LAK on r2SCAN geometries predicts that an O atom (bonded to 1 In and 2 Ga; 2.77 Å from the defect) at an O vacancy (charge 0; the missing O was bonded to 2 In and 1 Ga; nearest metals In at 1.7 Å, In at 1.9 Å, Ga at 2.6 Å, Ga at 3.1 Å and Ga at 3.4 Å) in In-Ga-Zn oxide (amorphous, 3:2:1 metal atomic ratio) (remark: such values missed their lab check; a learned potential made the glass) has a ¹⁷O quadrupole coupling C_Q (eQV_zz/h) of 5.45 MHz.

r2SCAN predicts that an O atom (bonded to 3 Ga at 1.79 to 1.97 Å) in glassy Ga2O3 (non-defective cell, melt-quench realization 8) (remark: such values missed their lab check; a learned potential made the glass) has a ¹⁷O quadrupole coupling C_Q (eQV_zz/h) of 3.11 MHz and an asymmetry parameter of the nuclear quadrupole interaction of 0.45.

r2SCAN predicts that an O atom (bonded to 2 Ga and 1 Zn; 3.03 Å from the defect) at interstitial H (charge +1; as a hydroxyl; nearest metals Ga at 2.2 Å, Ga at 2.4 Å, Ga at 2.6 Å, Ga at 3.1 Å and Zn at 3.3 Å) in amorphous Ga-Zn-O with Ga:Zn = 2:1 (remark: such values missed their lab check; a learned potential made the glass) has a ¹⁷O quadrupole coupling C_Q (eQV_zz/h) of 4.90 MHz and an asymmetry parameter of the nuclear quadrupole interaction of 0.51.

HSE06 on r2SCAN geometries gives an O atom (bonded to 1 In and 2 Ga; 2.58 Å from the defect) at an O vacancy holding two H (charge 0; as two H on metals; the missing O was bonded to 2 In, 1 Ga and 1 Zn; nearest metals In at 2.0 Å, Ga at 2.3 Å, Zn at 2.6 Å, In at 2.6 Å and Zn at 3.5 Å) in underdense amorphous InGaZnO4 of density 4.75 g/cm³ (remark: such values missed their lab check; a learned potential made the glass; includes a lasting rearrangement of the glass) a ¹⁷O quadrupole coupling C_Q (eQV_zz/h) of -5.67 MHz.

HSE06 on r2SCAN geometries gives an O atom (bonded to 2 Ga and 1 Zn at 1.85 to 2.01 Å) in In-Ga-Zn oxide (amorphous, 2:3:1 metal atomic ratio) (non-defective cell, melt-quench realization 5) (remark: such values missed their lab check; a learned potential made the glass) a ¹⁷O quadrupole coupling C_Q (eQV_zz/h) of 6.26 MHz.

LAK on r2SCAN geometries predicts that an O atom (bonded to 2 Ga and 1 Zn; 3.94 Å from the defect) at an O vacancy (charge +2; the missing O was bonded to 2 Ga and 1 Zn; nearest metals Ga at 2.2 Å, Zn at 2.5 Å, Ga at 2.9 Å, Ga at 3.0 Å and Ga at 3.2 Å) in amorphous In-Ga-Zn oxide (In:Ga:Zn = 1:4:1) (remark: such values missed their lab check; a learned potential made the glass; includes a lasting rearrangement of the glass) has a ¹⁷O quadrupole coupling C_Q (eQV_zz/h) of 4.01 MHz.

r2SCAN predicts that an O atom (bonded to 4 In at 2.16 to 2.39 Å) in amorphous In-Zn-O with In:Zn = 5:1 (non-defective cell, melt-quench realization 4) (remark: such values missed their lab check; a learned potential made the glass) has a ¹⁷O quadrupole coupling C_Q (eQV_zz/h) of 2.69 MHz and an asymmetry parameter of the nuclear quadrupole interaction of 0.69.

HSE06 on r2SCAN geometries gives an O atom (bonded to 4 Zn at 1.97 to 2.03 Å) in amorphous In-Zn-O with In:Zn = 1:5 (non-defective cell, melt-quench realization 3) (remark: such values missed their lab check; a learned potential made the glass) a ¹⁷O quadrupole coupling C_Q (eQV_zz/h) of -2.29 MHz.

HSE06 on r2SCAN geometries predicts that an O atom (bonded to 2 In and 1 Zn; 3.93 Å from the defect) at an O vacancy with one H 4.2 Å away (charge -1; as H on metal; the missing O was bonded to 1 In and 2 Ga; the metals nearest to the vacant site are Zn at 1.7 Å, In at 1.8 Å, In at 2.3 Å, In at 2.4 Å and Ga at 3.5 Å) in amorphous In-Ga-Zn oxide (In:Ga:Zn = 4:1:1) (remark: such values missed their lab check; a learned potential made the glass; metals trap two of the electrons, and in HSE06 such forms are almost never as stable as charge +1) has a ¹⁷O quadrupole coupling C_Q (eQV_zz/h) of 5.30 MHz.

r2SCAN gives an O atom (bonded to 3 Ga; 3.40 Å from the defect) at interstitial H (charge +1; as a hydroxyl; nearest metals Ga at 2.4 Å, Ga at 2.5 Å, Zn at 2.8 Å, Zn at 2.8 Å and Ga at 3.0 Å) in amorphous Ga-Zn oxide (Ga:Zn = 1:1) (remark: such values missed their lab check; a learned potential made the glass) a ¹⁷O quadrupole coupling C_Q (eQV_zz/h) of 5.00 MHz and an asymmetry parameter of the nuclear quadrupole interaction of 0.09.

LAK on r2SCAN geometries predicts that an O atom (of a hydroxyl; neighbours Zn at 2.04 Å (which has 4 O), Zn at 2.07 Å (4 O), In at 2.31 Å (6 O); H at 1.005 Å; 1.01 Å from the defect) at interstitial H (charge +1; as a hydroxyl; nearest metals Zn at 2.2 Å, Zn at 2.5 Å, In at 2.7 Å, In at 2.8 Å and Zn at 2.8 Å) in amorphous In-Zn-O with In:Zn = 1:3 (remark: such values missed their lab check; a learned potential made the glass; the sign means little, as η is near 1) has a ¹⁷O quadrupole coupling C_Q (eQV_zz/h) of -3.79 MHz and an asymmetry parameter of the nuclear quadrupole interaction of 0.80.

HSE06 on r2SCAN geometries predicts that an O atom (bonded to 3 In and 1 Ga; 3.10 Å from the defect) at an O vacancy with one H 2.8 Å away (charge -1; as H on metal; the missing O was bonded to 1 In, 1 Ga and 2 Zn; the metals nearest to the vacant site are Ga at 1.5 Å, In at 1.8 Å, Zn at 2.7 Å, Zn at 2.9 Å and Zn at 3.0 Å) in In-Ga-Zn oxide (amorphous, 3:1:2 metal atomic ratio) (remark: such values missed their lab check; a learned potential made the glass; it may ionize in a larger cell; metals trap two of the electrons, and in HSE06 such forms are almost never as stable as charge +1) has a ¹⁷O quadrupole coupling C_Q (eQV_zz/h) of -3.21 MHz.

r2SCAN predicts that an O atom (bonded to 4 Zn; to 1 In and 3 Zn without the defect; 3.13 Å from the defect) at an O vacancy (charge +2; the missing O was bonded to 2 In and 2 Zn; nearest metals In at 2.4 Å, Zn at 2.5 Å, Zn at 2.7 Å, In at 2.8 Å and Zn at 2.9 Å) in amorphous In-Zn-O with In:Zn = 1:2 (remark: such values missed their lab check; a learned potential made the glass; includes a lasting rearrangement of the glass) has a ¹⁷O quadrupole coupling C_Q (eQV_zz/h) of 5.20 MHz and an asymmetry parameter of the nuclear quadrupole interaction of 0.46.

HSE06 on r2SCAN geometries gives an O atom (bonded to 2 In and 2 Ga at 1.85 to 2.34 Å) in amorphous In-Ga-O with In:Ga = 2:1 (non-defective cell, melt-quench realization 6) (remark: such values missed their lab check; a learned potential made the glass) a ¹⁷O quadrupole coupling C_Q (eQV_zz/h) of 3.64 MHz.

HSE06 on r2SCAN geometries predicts that an O atom (bonded to 3 Ga at 1.86 to 1.91 Å) in amorphous In-Ga-O with In:Ga = 1:5 (non-defective cell, melt-quench realization 6) (remark: such values missed their lab check; a learned potential made the glass) has a ¹⁷O quadrupole coupling C_Q (eQV_zz/h) of 7.38 MHz.

HSE06 on r2SCAN geometries gives an O atom (bonded to 3 In and 1 Zn; 3.12 Å from the defect) at an O vacancy holding one H (charge -1; as H on metal; the missing O was bonded to 3 In; nearest metals In at 1.7 Å, In at 2.3 Å, In at 2.5 Å, In at 3.0 Å and In at 3.0 Å) in amorphous In-Zn-O with In:Zn = 2:1 (remark: such values missed their lab check; a learned potential made the glass; the structure isn't a minimum in HSE06; it may ionize in a larger cell; metals trap two of the electrons, and in HSE06 such forms are almost never as stable as charge +1) a ¹⁷O quadrupole coupling C_Q (eQV_zz/h) of -2.83 MHz.

HSE06 on r2SCAN geometries gives an O atom (bonded to 2 In and 1 Zn; to 2 In and 2 Zn without the defect; 1.66 Å from the defect) at an O vacancy (charge +2; the missing O was bonded to 3 In and 1 Zn; nearest metals In at 2.2 Å, Zn at 2.4 Å, In at 2.4 Å, In at 2.5 Å and Zn at 2.8 Å) in amorphous In-Ga-Zn oxide (In:Ga:Zn = 2:1:3) (remark: such values missed their lab check; a learned potential made the glass) a ¹⁷O quadrupole coupling C_Q (eQV_zz/h) of 5.51 MHz.

r2SCAN gives an O atom (bonded to 4 Zn; 2.95 Å from the defect) at an O vacancy with one H 2.1 Å away (charge -1; as H on metal; the missing O was bonded to 1 Ga and 2 Zn; the metals nearest to the vacant site are Ga at 1.4 Å, Zn at 1.7 Å, Zn at 1.7 Å, Zn at 2.9 Å and Ga at 3.2 Å) in amorphous Ga-Zn oxide (Ga:Zn = 1:5) (remark: such values missed their lab check; a learned potential made the glass; metals trap two of the electrons, and in HSE06 such forms are almost never as stable as charge +1) a ¹⁷O quadrupole coupling C_Q (eQV_zz/h) of 3.05 MHz and an asymmetry parameter of the nuclear quadrupole interaction of 0.42.

LAK on r2SCAN geometries gives an O atom (bonded to 1 In and 2 Ga; 3.82 Å from the defect) at interstitial H (charge -1; as a hydroxyl; nearest metals Ga at 2.5 Å, In at 2.7 Å, Ga at 2.8 Å, Ga at 3.0 Å and In at 3.1 Å) in amorphous In-Ga-O with In:Ga = 1:2 (remark: such values missed their lab check; a learned potential made the glass; metals trap two of the electrons, and in HSE06 such forms are almost never as stable as charge +1) a ¹⁷O quadrupole coupling C_Q (eQV_zz/h) of 4.94 MHz.

r2SCAN predicts that an O atom (bonded to 2 Ga and 1 Zn; 3.42 Å from the defect) at an O vacancy with one H 2.2 Å away (charge -1; as H on metal; the missing O was bonded to 3 Ga; the metals nearest to the vacant site are Ga at 1.6 Å, Ga at 1.6 Å, Ga at 2.5 Å, Ga at 3.2 Å and Ga at 3.3 Å) in In-Ga-Zn oxide (amorphous, 1:3:2 metal atomic ratio) (remark: such values missed their lab check; a learned potential made the glass; metals trap two of the electrons, and in HSE06 such forms are almost never as stable as charge +1) has a ¹⁷O quadrupole coupling C_Q (eQV_zz/h) of 3.87 MHz and an asymmetry parameter of the nuclear quadrupole interaction of 0.78.

r2SCAN gives an O atom (bonded to 1 Ga and 2 Zn at 1.81 to 1.95 Å) in In-Ga-Zn oxide (amorphous, 1:3:6 metal atomic ratio) (non-defective cell, melt-quench realization 6) (remark: such values missed their lab check; a learned potential made the glass) a ¹⁷O quadrupole coupling C_Q (eQV_zz/h) of 4.91 MHz and an asymmetry parameter of the nuclear quadrupole interaction of 0.45.

r2SCAN predicts that an O atom (bonded to 1 In, 1 Ga and 1 Zn; 2.36 Å from the defect) at an O vacancy (charge +2; the missing O was bonded to 2 In and 1 Ga; nearest metals Ga at 2.1 Å, In at 2.2 Å, In at 2.3 Å, In at 3.2 Å and Zn at 3.3 Å) in In-Ga-Zn oxide (amorphous, 3:1:1 metal atomic ratio) (remark: such values missed their lab check; a learned potential made the glass; includes a lasting rearrangement of the glass) has a ¹⁷O quadrupole coupling C_Q (eQV_zz/h) of 5.52 MHz and an asymmetry parameter of the nuclear quadrupole interaction of 0.05.

r2SCAN gives an O atom (bonded to 3 In; 2.75 Å from the defect) (the lower in coupling of 2 such) at interstitial H (charge -1; as H on metal; nearest metals In at 2.1 Å, In at 2.2 Å, In at 2.4 Å, In at 2.5 Å and In at 3.2 Å) in glassy In2O3 (remark: such values missed their lab check; a learned potential made the glass; usually not the lowest form at this charge; includes a lasting rearrangement of the glass) a ¹⁷O quadrupole coupling C_Q (eQV_zz/h) of 5.23 MHz and an asymmetry parameter of the nuclear quadrupole interaction of 0.47.

LAK on r2SCAN geometries predicts that an O atom (bonded to 2 Ga and 1 Zn; 3.99 Å from the defect) at an O vacancy (charge +2; the missing O was bonded to 3 Ga and 1 Zn; nearest metals Ga at 1.9 Å, Ga at 2.3 Å, Zn at 2.5 Å, Ga at 2.8 Å and Ga at 3.0 Å) in amorphous Ga-Zn-O with Ga:Zn = 5:1 (remark: such values missed their lab check; a learned potential made the glass; includes a lasting rearrangement of the glass) has a ¹⁷O quadrupole coupling C_Q (eQV_zz/h) of 5.78 MHz.